Calculated properties

crystal & symmetry & system & functional & remark & result \\
\hline
the Ni adatom on Si-terminated fluorite NiSi2(111) & - & ideal cut, lowest-energy termination & DFT (r2SCAN) & this method missed its lab check on pure metals' adatoms; which defect holds an off-stoichiometry is unsure; a lower path may exist; this ideal face wouldn't be stable in equilibrium & diffusion activation energy including the defect formation energy, for the stoichiometric crystal at 300 °C 3.12 eV \\
IrSi & Pnma & Si vacancy & DFT (r2SCAN) & this method missed its lab check on diffusion in compounds; the perfect crystal would probably distort at 0 K; a lower path may exist; the crystal distorts easily, so it may depend on the cell; may not be converged with the cell's size & activation energy for diffusion along a (formation + migration), stoichiometric crystal at 300 °C 3.44 eV; Q∥c (formation plus migration), stoichiometric crystal at 300 °C 3.44 eV \\